Calculated properties

With HSE06 ΔSCF on r²SCAN+rVV10 geometries, we obtain for a Si atom (in C4H12NSi; bonded to N and 2 C, and to O of the surface) of the adsorbed product of the step O-H* + SiMe2(NMe2)2 → O-SiMe2(NMe2)* + HNMe2 on (101)-oriented α-cristobalite SiO2 with a single-silanol surface concentration of 4.9 × 10¹⁴ cm⁻² (adsorbate coverage of 0.61 per nm²) (remark: not checked against measurements; the product may have lower forms) a silicon 2p3/2 binding energy minus that of silicon bonded to 2 nitrogen and 2 carbon atoms in gaseous SiMe2(NMe2)2 of 1.10 eV.

Calculations on a Si atom (in ClHSi; bonded to H and Cl, and to O and Ir of the surface) of reacted SiH2Cl2 (split into ClHSi (on Ir and O), OH (with O from the slab, with no bond to the surface) and Cl (on Ir)) on 0.25 ML O(fcc)/Ir(111)-(2×2) (adsorbate coverage of 0.98 per nm²) with PBEsol ΔSCF on r²SCAN+rVV10 geometries (remark: not checked against measurements; other products may be lower) yield an EB(Si 2p3/2) + Φ(adsorbate-free surface) − EB(Si 2p3/2, Si bonded to 2 H and 2 Cl in SiH2Cl2 gas) of -2.60 eV.